tetragonal VTi<sub>3</sub>ZrN<sub>5</sub> (110) surface in I4mm, No. 107, film thickness 6.5 Å / r2SCAN (remark: doubtful: it includes the strain energy of another functional's geometry) / surface formation energy: 1.40 J/m²
rhombohedral Tl<sub>6</sub>TeO<sub>6</sub> (0001) surface in R-3, No. 148, film thickness 11.2 Å / PBE / surface formation energy: 0.10 J/m²
AlGaP2 in P3m1, (11-20) surface, 7.8 Å film / LAK (remark: doubtful: it includes the strain energy of another functional's geometry) / surface formation energy: 0.90 J/m²
Cu4Zn in I4/m, (110) surface, 4.1 Å film / RPBE (remark: doubtful: it includes the strain energy of another functional's geometry) / surface formation energy: 1.35 J/m²